With r2SCAN meta-GGA, we obtain for Cd2Zn4S5Se (R3m) a lattice constant a of 3.931 Å and a lattice constant c of 58.90 Å.
Calculations on an As dopant on a Si site (As_Si) (6-fold site) in Zr2Ni12Si7 (P-3) (substituted fraction x = 1/14) with r2SCAN meta-GGA yield a lattice constant a of 9.156 Å, a lattice constant c of 3.557 Å, a mean distance from the doped site to its 6 nearest neighbours of 2.303 Å and a change in volume per atom of 0.605 %.
Calculations on an Al dopant on a Zn site (Al_Zn) (site 1 of 2) in willemite (Zn2SiO4) (substituted fraction x = 1/12) with r2SCAN meta-GGA yield a lattice constant a of 13.95 Å, a lattice constant c of 9.293 Å, a mean distance from the doped site to its 4 nearest neighbours of 1.792 Å and a change in volume per atom of -0.040 %.
Calculations on a Nb dopant on a W site (Nb_W) in h-W2N3 (substituted fraction x = 1/16) with r2SCAN+rVV10 yield a lattice constant a of 2.898 Å, a lattice constant c of 15.33 Å, a mean distance from the doped site to its 6 nearest neighbours of 2.162 Å and a change in volume per atom of 0.358 %.
With HSE06 hybrid DFT, we obtain for ordered Sc0.2Al0.8N (Immm) a lattice constant a of 2.909 Å, a lattice constant b of 4.193 Å, a lattice constant c of 14.58 Å, a density of 4.161 g/cm³, a mean distance to the nearest neighbour of 2.022 Å and a mean distance from Sc to its 6 nearest neighbours of 2.139 Å.
With r2SCAN meta-GGA, we obtain for Ag substituting for Ru (14-fold site) in NbRu2RhAl2 (P4mm) (1 in 8) a lattice constant a of 3.016 Å, a lattice constant c of 9.415 Å, a mean distance from the doped site to its 14 nearest neighbours of 2.886 Å and a change in volume per atom of 0.490 %.
With r2SCAN meta-GGA, we obtain for Nb substituting for V in A15 V3Pd (Pm-3n) (1 in 24) a lattice constant a of 4.800 Å, a mean distance from the doped site to its 14 nearest neighbours of 2.828 Å and a change in volume per atom of 1.189 %.
With r2SCAN meta-GGA, we obtain for La2IrSn8 (Cmmm) a lattice constant a of 6.743 Å, a lattice constant b of 6.744 Å and a lattice constant c of 12.48 Å.
Calculations on a Ni dopant on a Co site (Ni_Co) in LaIrCoSi2 (I-4m2) (substituted fraction x = 1/5) with r2SCAN meta-GGA yield a lattice constant a of 4.031 Å, a lattice constant c of 10.43 Å, a mean distance from the doped site to its 4 nearest neighbours of 2.397 Å and a change in volume per atom of 0.117 %.
Calculations on a Pb dopant on a Ga site (Pb_Ga) (6-fold site) in Y3Cu2Ga9 (C2/m) (substituted fraction x = 1/18) with r2SCAN meta-GGA (remark: doubtful: the cells may differ in a second way, such as a distortion that only some of them made, so their differences needn't come from the stated change) yield a lattice constant a of 12.92 Å, a lattice constant b of 10.16 Å, a lattice constant c of 4.158 Å, a mean distance from the doped site to its 6 nearest neighbours of 2.852 Å and a change in volume per atom of 3.744 %.
With r2SCAN+D3(BJ), we obtain for a Te dopant on a S site (Te_S) (site 3 of 5) in ZrSn3S5Se3 (P3m1) (substituted fraction x = 1/15) a lattice constant a of 3.738 Å, a lattice constant c of 24.48 Å, a mean distance from the doped site to its 3 nearest neighbours of 2.909 Å and a change in volume per atom of 1.931 %.
Calculations on a Sn dopant on an In site (Sn_In) in Sc2Pd4ZnIn (R-3m) (substituted fraction x = 1/4) with r2SCAN meta-GGA yield a lattice constant a of 4.540 Å, a lattice constant c of 22.34 Å, a mean distance from the doped site to its 8 nearest neighbours of 2.823 Å and a change in volume per atom of 0.017 %.